DFT results

At the r2SCAN on HSE06 geometries level, a vacancy of Al next to interstitial H in α-Al2O3 (R-3c) (charge -1, spin 1/2, about C1 symmetry, nucleus: Al with 6 O at 1.84 to 1.99 Å, 1.87 Å from the atom with the most spin) (remark: the isotropic part lacks core polarization) shows an isotropic ²⁷Al hyperfine coupling a of -18.5 MHz and an axial ²⁷Al hyperfine coupling b (A∥ = a + 2b) of 1.02 MHz.
According to HSE06, phosphorus substituting for aluminum in wurtzite aluminum nitride (charge -1, spin 1/2, about Cs symmetry, nucleus: Al with 4 N at 1.82 to 1.91 Å, 3.5 Å from the atom with the most spin, mean of 2 alike) (remark: this charge is never the stable one; the isotropic part lacks core polarization) has an isotropic ²⁷Al hyperfine coupling a of -7.06 MHz and an axial ²⁷Al hyperfine coupling b (A∥ = a + 2b) of -0.42 MHz.